r2SCAN+rVV10 predicts that a free-standing (001) film of 10 cation layers cut from rutile (P42/mnm) GeO2 (bare) (remark: not checked against measurements) has a surface energy (mean of both faces) of 2.56 J/m2, an energy relative to the bulk rutile (P42/mnm) phase of 620.5 meV per cation and a magnitude of the difference between its faces' vacuum levels of 0.01 eV.
scalar-relativistic r2SCAN gives the silicon–lutetium neutral-atom pair in isolation (most stable electronic state found, E = 0 for the dissociated atoms) (remark: not checked against measurements) an interaction energy (2 Å apart) of -0.401 eV and an interaction energy (2.2 Å apart) of -1.857 eV.
r²SCAN gives Be migration by the interstitial mechanism in wurtzite ZnO (space group P63mc) (path: the lowest for long-range travel within one plane, charge +2) (remark: not checked against measurements) a migration barrier of 0.73 eV, a migration volume (positive if pressure raises the barrier) of -2.7 Å³, a slope of the migration barrier with tensile biaxial strain in the (001) plane of -12 meV/%, a slope of the migration barrier with tensile strain under uniaxial stress along [100] (minimum over orientations) of -26 meV/% and a slope of the migration barrier with tensile strain under uniaxial stress along [100] (maximum over orientations) of 8 meV/%.
r2SCAN+rVV10 predicts that initially clean Ge(100)-p(2×2) with buckled dimers after adsorption of 0.8 HF molecules per nm² (cell area 1.28 nm²) has a mean Bader charge (added H bonded to 1 Ge) of -0.29 e and a mean H-Ge bond length (added H bonded to 1 Ge) of 1.537 Å.